Calculated properties

In the lab, CaH2 (Pnma) shows a formation enthalpy of -181.5 kJ/mol, or -0.627 eV/atom (orthorhombic). Within r2SCANh, cotunnite-type calcium hydride is found to have a formation enthalpy of -0.68 eV atom⁻¹.